crystal, space group, case, functional, remark, result
La2YScO6, R3, -, HSE06+BSE, doubtful, electron–hole binding energy of the lowest direct excitonic state 0.636 eV; optical gap (lowest bright exciton) 5.186 eV; RI at 589 nm (incl. excitons) 2.125
Zr2Sn2S3Se5, P3m1, "neutral Sn_Se (site 5 of 5), calculated in a cell of 36 atoms", r2SCAN+rVV10, "doubtful: the moment doesn't fit the electron count, so bands are partly filled on this k-mesh", total magnetic moment per cell 2.125 μ_B; largest on-site spin moment 0.717 μ_B
Ni3P (trinickel phosphide), Cmcm, "(0 0 1) slab, film thickness 9.9 Å", HSE06, -, WF 4.25 eV
Ba2LiAgCu2As4, P-4m2, -, r²SCAN, -, volume 21.2 Å3/atom
BaPt, P6_3/mmc, "(11-20) slab, film thickness 10.0 Å", PBEsol, -, WF 2.36 eV
RbKS, Pnma, -, LDA, doubtful: it includes the strain energy of another functional's geometry, enthalpy of formation -1.27 eV per atom
HfNbCSn, P6_3mc, -, HSE06, doubtful: it includes the strain energy of another functional's geometry, enthalpy of formation -0.69 eV per atom
Ti6In2N, P-3m1, -, PET-OMat-S (machine-learned potential), -, enthalpy of formation -0.59 eV per atom
CoNiAs, Pnma, "neutral As-on-Co antisite, 24-atom cell, from the pure elements", HSE06, doubtful: it includes the strain energy of another functional's geometry, energy of formation 3.21 eV
CoAsS (cobalt sulfarsenide), Pmn2_1, "(0 1 0) slab, film thickness 9.1 Å", vdW-DF2, -, average DOS within approximately ±0.2 eV of the Fermi level 0.326 states/eV per atom
BaSrAu6Ga4, P6/mmm, -, TM, doubtful, average DOS within approximately ±0.4 eV of the Fermi level 0.472 states/eV per atom
Ti4SiGeW2C8, Cm, -, HSE06, -, computed energy gap 0.00 eV
In3Al2NP4, Cm, "(0 1 0) slab, film thickness 5.9 Å", HSE12+SOC, -, computed energy gap 1.79 eV
HfPdNiAl, P-6m2, -, v2-sregTM, -, computed energy gap 0.00 eV
cubic copper(I) nitride, -, "Na_Cu, substituted fraction x = 1/24", PET-OMat-S (machine-learned potential), -, substitution energy -0.27 eV
Nb2WSi3C6, P3m1, "Ge_C (site 1 of 6), substituted fraction x = 1/24", r²SCAN, -, substitution energy 3.39 eV